Computed values

crystal; space group; functional; result; experiment
HfNi9Sn2; P4/mmm; DFT (r2SCAN); "ε2^inter(3 eV) 12; ε2^inter(5 eV) 8.6"; -
CsGeH3; Pnma; DFT (r2SCAN); "hole effective mass along [001] 0.97 m_e; mh* along a 1.5 m_e; effective mass of holes in the b direction 1.8 m_e"; -
YSn; Cmcm; DFT (r2SCAN); "plasma frequency ωp 3.66 eV; rms electron group velocity at EF 5.11 ×10⁵ m/s; product of electrical resistivity ρ and carrier mean free path λ 20.1 ×10⁻¹⁶ Ω m²; plasma frequency along the direction where it is lowest 2.20 eV; max. plasma freq. 5.20 eV; resistivity scaling figure of merit ρλ for the best axis 9.76 ×10⁻¹⁶ Ω m²"; -
Ba6Lu2W3O18; R-3m; DFT (r2SCAN); "per-atom electron population of the occupied W(5d) states 3.1; mean energy of the filled tungsten 5d states measured from the valence band edge -4.05 eV; per-atom electron population of the occupied O(2p) states 5.0; mean energy of the filled oxygen 2p states measured from the valence band edge -2.08 eV"; -
LaNi2Zn2; I4/mmm; DFT (r2SCAN); "La 5d partial density of states at the Fermi level per eV per La atom 0.68; La 4f partial density of states at the Fermi level per eV per La atom 0.082; Ni 3d partial density of states at the Fermi level per eV per Ni atom 0.50; Zn 3d partial density of states at the Fermi level per eV per Zn atom 0.009"; -
LiAgPuBr6; P-31c; r2SCAN+U; "modulus of the Pu atomic spin moment with SO coupling 3.86 μB; net spin magnetisation including spin-orbit coupling 3.87 μB per formula unit"; -
Sc2Pd2Si3; Cmcm; DFT (r2SCAN); "real dielectric function ε1(633 nm) 3.5; imaginary permittivity ε″ at 633 nm 21"; -
InO2H; Pnnm; DFT (r2SCAN); "energy above hull (E_hull) 17 meV atom⁻¹; crystal binding energy relative to isolated atoms 4.16 eV atom⁻¹; density 6.27 g/cm³"; InO2H (Pmn21): density = 6.25 g/cm³ (X-ray density)
Cs2CaZn2S4; C2/m; r2SCAN+rVV10; "density of states effective mass for electrons 0.60 m_e; Nc at 300 K 1.2e+19 cm^-3; energy offset of the second conduction band from the first 0.19 eV; effective hole mass 1.2 m_e; density of states effective mass of holes 2.9 m_e; Nv at 300 K 1.3e+20 cm^-3"; -
SrMnF5; C2/c; r2SCAN+U; "band gap pressure coefficient 5.0 meV/GPa; calculated band gap volume deformation potential -0.18 eV; calculated direct band gap deformation potential ∂Eg,dir/∂ln V -0.24 eV; d ln μ/d ln V of the magnetic moment μ 0.04; incompressibility K 36.3 GPa"; -
C22H22Cl2S2; P-1; r2SCAN+rVV10; "per-atom electron population of the occupied C(2p) states 3.1; per-atom electron population of the occupied H(1s) states 0.7; mean energy of the filled hydrogen 1s states measured from the valence band edge -5.55 eV; per-atom electron population of the occupied S(3p) states 3.9; mean energy of the filled sulfur 3p states measured from the valence band edge -4.14 eV; per-atom electron population of the occupied Cl(3p) states 5.1"; -
La2YBi3; Immm; r2SCAN+rVV10; resistivity × MFP, worst axis 135 ×10⁻¹⁶ Ω m²; -